DFT results

LaPdGe₂ (space group Immm, #71) by r²SCAN -> color coordinate L* 75, a* coordinate in CIELAB color space 1, b* value 1, metric chroma C*ab 2